DFT results

## Ag$_2$Y$_3$La in P4/mmm
DFT-r2SCAN results
V/N: 28 A^3/atom

## InLaO in P4/nmm
MACE-MPA-0 (machine-learned potential) results
V/N: 24 A^3/atom

## Cu$_3$YP in I4mm
HSEsol+SOC results
V/N: 15 A^3/atom

## GaBr$_2$I in P-1, at 2 GPa
PET-MAD-S 1.6+D3(BJ) (machine-learned potential) results
V/N: 31 A^3/atom